First-principles data

r²SCAN predicts that O(N) in Zr2TiMo3N6 (space group P312) (1 in 18) (remark: doubtful: the cells may differ in a second way, such as a distortion that only some of them made, so their differences needn't come from the stated change) has a lattice constant a of 5.088 Å, a lattice constant c of 5.721 Å, a mean distance from the doped site to its 6 nearest neighbours of 2.287 Å and a change in volume per atom of 0.614 %.